{"compound": "intermetallic CuMn2Sn2", "space_group": "No. 13", "system": "Bi incorporated on the Sn sublattice (6-fold site), substituted fraction x = 1/12", "method": "HSE06", "DOS near EF (about ±0.4 eV) [states/eV per atom]": 0.316, "spin polarization ratio near the Fermi energy [%]": -10.39, "net spin magnetisation per cell [Bohr magnetons]": 45.03, "highest spin magnetic moment among all atomic sites [Bohr magnetons]": 4.041}
{"compound": "barium gold germanide (Ba4Au5Ge3)", "space_group": "No. 8", "system": "neutral Ba vacancy (next to 6 Au, 1 Ba and 6 Ge), supercell of 36 atoms", "method": "PBEsol", "DOS near EF (about ±0.4 eV) [states/eV per atom]": 0.420}
{"compound": "TaIrGe", "space_group": "F-43m", "method": "r2SCAN", "mh* (harmonic average over directions) [m0]": 0.642}
{"compound": "stannite Cu2CdSnSe4", "space_group": "No. 121", "system": "Cr incorporated on the Sn sublattice, substituted fraction x = 1/4", "method": "PET-OMat-S (machine-learned potential)", "substitution energy E_sub [eV]": 0.56}
{"compound": "HfTiMo2N2", "space_group": "Pm", "system": "neutral Mo-on-Ti antisite, 24-atom cell", "method": "r2SCAN", "remark": "doubtful: the average over energy may be far from the value at the Fermi level itself, and can even change the other way", "DOS near EF (about ±0.4 eV) [states/eV per atom]": 0.469}
{"compound": "scandium platinum carbide (Sc3PtC)", "space_group": "No. 74", "method": "LDA", "DOS near EF (about ±0.4 eV) [states/eV per atom]": 0.894}
{"compound": "intermetallic TiRu", "system": "(110)-oriented film, ~9 Å thick, outermost Ti replaced by Ta", "method": "PBEsol", "electron work function [eV]": 4.78}
{"compound": "intermetallic Mn2CoNi", "space_group": "No. 119", "method": "PET-OMat-S (machine-learned potential)", "remark": "without LO-TO splitting", "highest-frequency Γ mode without LO–TO splitting [cm-1]": 251}
{"compound": "calcium magnesium niobium oxide (Ca3Mg2NbO6)", "space_group": "No. 5", "method": "SCAN", "DOS near EF (about ±0.4 eV) [states/eV per atom]": 0.388}
{"compound": "mercury telluride (HgTe)", "space_group": "No. 154", "system": "Mo incorporated on the Hg sublattice, substituted fraction x = 1/12", "expt.": "undoped HgTe (F-43m): band gap = 0.0 eV (300 K)", "method": "HSE06", "remark": "doubtful: the moment doesn't fit the electron count, so bands are partly filled on this k-mesh", "calculated maximum gap around the Fermi energy [eV]": 0.669, "calculated gap between the highest occupied and lowest unoccupied levels [eV]": 0.000, "net spin magnetisation per cell [Bohr magnetons]": 2.5, "highest spin magnetic moment among all atomic sites [Bohr magnetons]": 2.325}
{"compound": "tin zinc sulfide (SnZnS2)", "space_group": "No. 186", "system": "nanosheet, 4L", "method": "r2SCAN+rVV10", "average nearest-neighbor distance [Å]": 2.426, "thickness between the outermost atoms [Å]": 27.23, "mean layer spacing [Å]": 7.567}
{"compound": "titanium tantalum niobium carbide (Ti3Ta4NbC4)", "space_group": "No. 156", "system": "W incorporated on the Nb sublattice, substituted fraction x = 1/4", "method": "r2SCAN+SOC", "remark": "doubtful: it includes the strain energy of another functional's geometry", "substitution energy E_sub [eV]": 0.58}